Task: estimate the r2SCAN+rVV10 result for BiRuO5 (C2/c, No. 15).
Answer: formation energy -0.94 eV/atom

Q: What does r²SCAN give for Nd2Zr3N3 (P4/mmm, No. 123)?
A: The formation energy is -1.15 eV/atom.

Q: What does r2SCAN+rVV10 give for BeSn2N2 (P212121, No. 19)?
A: The formation energy is -0.35 eV/atom.

Task: estimate the r²SCAN result for Ir2O3 (Pm, No. 6).
Answer: formation energy -0.79 eV/atom

Q: What does r²SCAN give for TiNiSi-type MnNiGe?
A: The formation energy is -0.32 eV/atom.

Q: What does r2SCAN+rVV10 give for Ta2Bi2O (P1, No. 1)?
A: The formation energy is -0.80 eV/atom.

Q: What does r2SCAN+rVV10 give for WSb2Se5 (P1)?
A: The formation energy is -0.36 eV/atom.

Task: estimate the r²SCAN result for Sc2Zr (Cmcm, No. 63).
Answer: formation energy 0.02 eV/atom

Q: What does r²SCAN give for YNiRuIrPdZn (Cm)?
A: The formation energy is -0.47 eV/atom.

Q: What does r²SCAN give for Be2Al2O5 (C2/c, No. 15)?
A: The formation energy is -3.07 eV/atom.

Q: What does r²SCAN give for CaPt3P2F2 (P63/mmc)?
A: The formation energy is -1.60 eV/atom.

Q: What does r²SCAN give for YAuF6 (P4212, No. 90)?
A: The formation energy is -2.80 eV/atom.

Task: estimate the r2SCAN+U result for Mn2InUO6 (R3, No. 146).
Answer: formation energy -2.56 eV/atom

Q: What does r2SCAN+rVV10 give for Li2CaPaF8 (I-4, No. 82)?
A: The formation energy is -3.88 eV/atom.

Q: What does r2SCAN+rVV10 give for P2Te3 (P2/m, No. 10) (spin polarization neglected)?
A: The formation energy is 0.08 eV/atom.

Task: estimate the r2SCAN+rVV10 result for CoTi2Te5 (Cmcm, No. 63).
Answer: formation energy -0.59 eV/atom

Task: estimate the r²SCAN result for HfTe (I41md).
Answer: formation energy -0.74 eV/atom

Q: What does r²SCAN give for SrMnRuO5 (C2, No. 5)?
A: The formation energy is -1.87 eV/atom.

Q: What does r²SCAN give for Na4WSe4S (P-1, No. 2) (spin polarization neglected)?
A: The formation energy is -0.93 eV/atom.

Task: estimate the r²SCAN result for TiC6 (P6/mmm, No. 191).
Answer: formation energy 0.11 eV/atom

Task: estimate the r2SCAN+rVV10 result for Mo2Se5 (P1).
Answer: formation energy -0.63 eV/atom

Task: estimate the r2SCANh result for SrAg2O2 (I41/amd, No. 141).
Answer: formation energy -1.27 eV/atom

Task: estimate the r2SCAN+U+rVV10 result for CrSn2O6 (P21/c, No. 14).
Answer: formation energy -1.97 eV/atom

Task: estimate the r²SCAN result for Cr3Ni3Pd (Imm2).
Answer: formation energy 0.01 eV/atom